## AlIrNbLi in F4̄3m, no. 216, neutral V_{Li} center, 32-atom cell, chemical potentials of the pure elements
r2SCAN results
remark: doubtful
formation energy E_f: 0.90 eV

## Ir₃Ru in P4/mmm, no. 123, neutral V_{Ru} center, 32-atom cell, Ir-rich growth conditions
PET-OMAD-S (machine-learned potential) results
formation energy E_f: 2.28 eV

## Al₆NiRh₃ in P3m1, no. 156, neutral Ni_{Rh} center (site 2 of 3), 30-atom cell, chemical potentials of the pure elements
LDA results
remark: doubtful: it includes the strain energy of another functional's geometry
formation energy E_f: 0.54 eV

## WMo3S6Se2 in Imm2, neutral S-on-Se antisite, 24-atom cell, from the pure elements
MACE-MPA-0 (machine-learned potential) results
remark: doubtful: it includes the strain energy of another functional's geometry
formation energy E_f: -0.46 eV

## In₂CuAu₉ in P4/mmm, no. 123, neutral V_{In} center, 24-atom cell, chemical potentials of the pure elements
PBEsol results
formation energy E_f: 0.89 eV

## LaSc2Ga2 in I4/mmm, neutral Ga-on-La antisite, 25-atom cell, from the pure elements
HSE06 results
remark: doubtful: it includes the strain energy of another functional's geometry
formation energy E_f: 3.63 eV

## SnGe₆Se₃Te₄ in Cm, no. 8, neutral Ge_{Se} center (site 1 of 3), 56-atom cell, chemical potentials of the pure elements
r2SCAN results
formation energy E_f: 1.68 eV

## Pt₂Sc₂Ba in I4/mmm, no. 139, neutral V_{Sc} center, 25-atom cell, chemical potentials of the pure elements
PET-MAD-S 1.6 (machine-learned potential) results
formation energy E_f: 1.72 eV